Computed values

As measured, bulk ScB12 (phase not stated) has a band gap of 0 eV (a metal, no gap). When a (001)-oriented cubic scandium dodecaboride surface (t_film = 3.7 Å) is calculated with r²SCAN+rVV10, the computed VBM–CBM gap is 0.0 eV.